Simulation summary

GGA-PBEsol run on monoclinic BaBiO3 [No. 12], biaxially strained by +3% in the (001) plane finished: DOS near EF (about ±0.2 eV) = 0.068 states/eV per atom, strain energy = 14.54 meV per atom, mean in-plane stress σ∥ (positive = tensile) = 4.849 GPa
PET-OMat-S (machine-learned potential) run on PdNi2Ge4 [No. 166] finished: ΔEf = -0.27 eV per atom
GGA-PBEsol run on MgZrPt4Ga2 [No. 38], biaxially strained by +3% in the (001) plane finished: DOS near EF (about ±0.2 eV) = 0.369 states/eV per atom, strain energy = 17.81 meV per atom, mean in-plane stress σ∥ (positive = tensile) = 5.807 GPa
HSE06 run on Au7Al3 [No. 12] finished: cell volume per atom = 17.0 Å3/atom
mBJ run on Cu2BiAlSe4 [No. 121] finished: directional harmonic mean hole mass ⟨1/mh*⟩⁻¹ = 0.725 m₀
r²SCAN-L run on Sc3Ir2Zn [No. 123] finished: DOS near EF (about ±0.2 eV) = 0.364 states/eV per atom
r²SCAN run on FeCo4Zn5 [P4/mmm] finished: DOS near EF (about ±0.2 eV) = 0.672 states/eV per atom, spin polarisation near the Fermi level = -57.00 %, maximum local spin moment = 2.673 Bohr magnetons
SevenNet-l3i5+D3(BJ) (machine-learned potential) run on AgSe2O5 [C2/c] finished: ΔEf = -0.60 eV per atom